Calculated properties

formula & symmetry & case & functional & remark & result \\
\hline
monoclinic Sn$_2$Te$_3$ & C2/m, monoclinic & - & LDA & - & average DOS within approximately ±0.4 eV of the Fermi level 0.514 states/eV per atom \\
MgGaSnN3 & Cc & neutral Ga-on-Mg antisite, 36-atom cell, from the pure elements & optB88-vdW & doubtful: it includes the strain energy of another functional's geometry & energy of formation 1.97 eV \\
monoclinic BaHBr$_2$ & P2/m, monoclinic & - & PET-MAD-S 1.6 (machine-learned potential) & - & mean atomic volume 29.0 Å³ per atom \\
monoclinic Y$_2$IrNi & P2$_1$/m, monoclinic & - & PET-OMat-S (machine-learned potential) & - & lowest optical phonon frequency at Γ (imaginary shown as negative) 65.11 cm⁻¹ \\